1. orthorhombic MnV15 (space group Cmmm, #65), substitutional Ta on the vanadium site (site 1 of 7), on 1 of 30 sublattice sites: DFT (r2SCAN) average DOS within approximately ±0.4 eV of the Fermi level 1.412 states/eV per atom
2. Fe3AlSi2 (space group P4/mmm), (110) surface, 3.9 Å film: DFT (r2SCAN) mean nearest-neighbour distance 2.410 Å, film thickness t from the outermost nuclear positions 2.743 Å, minimum interatomic distance 2.372 Å
3. triclinic Ag2Au4Pd5(010) (space group P-1, #2), 4.8 Å slab: HSEsol (remark: doubtful: it includes the strain energy of another functional's geometry) γ_surf 1.55 J/m^2
4. 1T-platinum diselenide, substitutional Ti on the Pt site, on 1 of 9 sublattice sites: r²SCAN+rVV10 average DOS within approximately ±0.4 eV of the Fermi level 0.178 states/eV per atom
5. monoclinic CoCaTeO5 (space group C2/c, #15): hybrid DFT (HSE06) enthalpy of formation -1.76 eV per atom
6. hexagonal Ni2Ti (space group P63/mmc, #194), substitutional Al on the Ni site (site 1 of 2), on 1 of 24 sublattice sites: DFT (r2SCAN) a 4.717 Å, lattice parameter c 7.672 Å, average bond length at the dopant site (6 nearest neighbors) 2.361 Å, change in average atomic volume 0.789 %
7. tetragonal Rh3Nb2Ta (space group P4/mmm, #123), substitutional Hf on the Ta site, on 1 of 4 sublattice sites: DFT (PBEsol) substitution energy -0.18 eV
8. behoite (BeH2O2), substitutional As on the O site (site 2 of 2), on 1 of 16 sublattice sites: r²SCAN+D3(BJ)-ATM (remark: doubtful: the result may have an error that comes from the set-up or the analysis) highest spin moment of any atom 0.093 Bohr magnetons
9. tetragonal BiYLa(100) (space group I4/mmm, #139), 8.9 Å slab: SOGGA average DOS within approximately ±0.2 eV of the Fermi level 1.330 states/eV per atom
10. monoclinic VCaO2 (space group C2/m, #12), substitutional Ti on the vanadium site, on 1 of 8 sublattice sites: hybrid DFT (HSE06) (remark: doubtful) net magnetic moment of the simulation cell (spin only) 1 Bohr magnetons
11. Sc2Cu4Ni2Ge (space group C2/m): DFT (PBEsol) average volume per atom 13.7 A^3/atom
12. CrB (space group Cmcm), (100) surface, 7.2 Å film: r²SCAN+SOC (remark: doubtful) net magnetization 0.47 μB/atom
13. tetragonal Co2FeW (space group P4/mmm, #123), substitutional Zn on the Fe site, on 1 of 8 sublattice sites: DFT (r2SCAN) average DOS within approximately ±0.4 eV of the Fermi level 0.736 states/eV per atom
14. tetragonal Co3Fe13 (space group P4/mmm, #123), neutral Co vacancy (site 3 of 3), supercell of 32 atoms, under cobalt-rich conditions: DFT (r2SCAN) formation energy E_f 2.57 eV
15. rhombohedral ZnCuBa2(11-20) (space group R3m, #160), 4.5 Å slab: r²SCAN+SOC vacuum work function 2.43 eV
16. triclinic GaPSe3Te (space group P1, #1), substitutional Si on the Ga site, on 1 of 6 sublattice sites: TPSS (remark: doubtful: it includes the strain energy of another functional's geometry) substitution energy 1.30 eV
17. LaIrSn (space group P-62m), (10-10) surface, 6.4 Å film: r²SCAN+SOC average DOS within approximately ±0.2 eV of the Fermi level 0.703 states/eV per atom
18. rhombohedral Zn2Co3Ge2 (space group R-3m, #166): rVV10 average DOS within approximately ±0.2 eV of the Fermi level 0.669 states/eV per atom
19. monoclinic CuSe2Cl (space group P21/c, #14), freestanding sheet, 5-layer slab: r²SCAN+D3(BJ)-ATM conduction band minimum below the vacuum level 4.95 eV
20. trigonal Al2Ga2YLa (space group P-3m1, #164): rMS-RPBEl average DOS within approximately ±0.2 eV of the Fermi level 0.523 states/eV per atom
21. orthorhombic SnPt3La2Si4 (space group C222, #21): DFT (r2SCAN) a 6.119 Å, unit-cell parameter b 6.141 Å, lattice parameter c 10.19 Å
22. monoclinic Bi2CuTi4 (space group C2/c, #15), neutral Bi vacancy, 28 atoms per supercell, pure elements as reference: PET-OMAD-S (machine-learned potential) formation energy E_f 3.07 eV
23. tetragonal SnLa5Te4(110) (space group I4/m, #87), 14.4 Å slab: hybrid DFT (HSE06) average DOS within approximately ±0.2 eV of the Fermi level 0.462 states/eV per atom
24. trigonal VMnKF6(11-20) (space group P312, #149), 10.9 Å slab: HISS highest spin moment of any atom 4.451 Bohr magnetons
25. tetragonal MoAl2O6 (space group P42/mnm, #136): DFT (PBEsol) average volume per atom 9.6 A^3/atom
26. monoclinic MoTa2S5Se (space group Cm, #8): r²SCAN+rVV10 average DOS within approximately ±0.2 eV of the Fermi level 0.578 states/eV per atom
27. tetragonal SnAuSb2 (space group I-42d, #122): DFT (r2SCAN) enthalpy of formation 0.01 eV per atom
28. eta-AuSn4 (space group Ccce), (010) surface, 17.6 Å film: vdW-DF-C09 (remark: doubtful: it includes the strain energy of another functional's geometry) γ_surf 0.70 J/m^2
29. monoclinic W2MoLa3N6 (space group C2/m, #12): DFT (r2SCAN) average volume per atom 14.4 A^3/atom
30. Mg7In2Ga (space group P3m1), neutral Mg vacancy (next to 3 Ga, 3 In and 8 Mg), 40-atom cell, from the pure elements: MACE-MPA-0 (machine-learned potential) formation energy E_f -0.03 eV
31. trigonal In3Pt2RhLa3 (space group P31m, #157), neutral In vacancy, 27 atoms per supercell, pure elements as reference: SOGGA (remark: doubtful: it includes the strain energy of another functional's geometry) formation energy E_f 2.33 eV
32. tetragonal CuNi8 (space group I4/mmm, #139), neutral Cu on the Ni site (next to 2 Cu and 10 Ni), supercell of 27 atoms, under nickel-rich conditions: DFT (PBEsol) formation energy E_f -0.12 eV